orthorhombic MnGa (space group Cmcm), +2.4% shear strain between [100] and [010] | PET-OMat-S (machine-learned potential) | lowest Γ-point phonon frequency excluding acoustic modes (imaginary reported as negative) 61.01 cm⁻¹
rhombohedral YAlO<sub>3</sub> (space group R-3) | PET-OMat-S (machine-learned potential) (remark: without LO-TO splitting) | highest Γ-point phonon frequency 675 cm⁻¹